We ran r2SCAN on Y₂Cu₃Al₅ in Ibam, orthorhombic and found that its absorption of a small sphere in water (400 to 700 nm) is 16 μm²/μm³ and its absorption of a small sphere in water (700 to 1350 nm) is 7.2 μm²/μm³. When Ba₂Pd₄AuBi₃ in P-4m2, tetragonal is calculated with r²SCAN+rVV10, the absorption of a small sphere in water (400 to 700 nm) is 24 μm²/μm³ and the absorption of a small sphere in water (700 to 1350 nm) is 9.0 μm²/μm³. We ran r2SCAN on SrMgGa₃ in Cmcm, orthorhombic and found that its absorption of a small sphere in water (400 to 700 nm) is 14 μm²/μm³ and its absorption of a small sphere in water (700 to 1350 nm) is 7.6 μm²/μm³. When FeGaAl in Pmmm, orthorhombic is calculated with r2SCAN, the absorption of a small sphere in water (400 to 700 nm) is 14 μm²/μm³ and the absorption of a small sphere in water (700 to 1350 nm) is 5.0 μm²/μm³. We ran r2SCAN on ScRuPtGa in F-43m and found that its absorption of a small sphere in water (400 to 700 nm) is 12 μm²/μm³ and its absorption of a small sphere in water (700 to 1350 nm) is 4.7 μm²/μm³. We ran r2SCAN on LaMg₈Ag₄ in I4/mmm, tetragonal and found that its absorption of a small sphere in water (400 to 700 nm) is 21 μm²/μm³ and its absorption of a small sphere in water (700 to 1350 nm) is 3.9 μm²/μm³. We ran r2SCAN on RhPt₃ in Pm-3m, cubic and found that its absorption of a small sphere in water (400 to 700 nm) is 9.7 μm²/μm³ and its absorption of a small sphere in water (700 to 1350 nm) is 2.0 μm²/μm³. We ran r2SCAN on Sc4Pd4Pt5 in I4/m and found that its absorption of a small sphere in water (400 to 700 nm) is 13 μm²/μm³ and its absorption of a small sphere in water (700 to 1350 nm) is 5.2 μm²/μm³. When Ba₂Ca₂BiSbN in I4mm, tetragonal is calculated with r²SCAN+rVV10, the absorption of a small sphere in water (400 to 700 nm) is 7.7 μm²/μm³ and the absorption of a small sphere in water (700 to 1350 nm) is 13 μm²/μm³. We ran r2SCAN on YMgRh₄Sb₂ in R-3m, rhombohedral and found that its absorption of a small sphere in water (400 to 700 nm) is 19 μm²/μm³ and its absorption of a small sphere in water (700 to 1350 nm) is 6.7 μm²/μm³. When HgIn₄SnS₈ in R3m, rhombohedral is calculated with r2SCAN, the absorption of a small sphere in water (400 to 700 nm) is 3.9 μm²/μm³ and the absorption of a small sphere in water (700 to 1350 nm) is 2.2 μm²/μm³. When V₆RuGa in Pm-3, cubic is calculated with r2SCAN, the absorption of a small sphere in water (400 to 700 nm) is 11 μm²/μm³ and the absorption of a small sphere in water (700 to 1350 nm) is 2.8 μm²/μm³. We ran r2SCAN on Mg6CdIn in P-6m2 and found that its absorption of a small sphere in water (400 to 700 nm) is 5.8 μm²/μm³ and its absorption of a small sphere in water (700 to 1350 nm) is 1.7 μm²/μm³. We ran r2SCAN on Ba₃Pt₂Zn₄ in C2/m, monoclinic and found that its absorption of a small sphere in water (400 to 700 nm) is 27 μm²/μm³ and its absorption of a small sphere in water (700 to 1350 nm) is 8.3 μm²/μm³. We ran r2SCAN on U₂SbO₂ in I4/mmm, tetragonal and found that its absorption of a small sphere in water (400 to 700 nm) is 13 μm²/μm³ and its absorption of a small sphere in water (700 to 1350 nm) is 5.6 μm²/μm³. When Hf₃Ni₂RhGa₃ in P-62m, hexagonal is calculated with r2SCAN, the absorption of a small sphere in water (400 to 700 nm) is 9.7 μm²/μm³ and the absorption of a small sphere in water (700 to 1350 nm) is 4.7 μm²/μm³.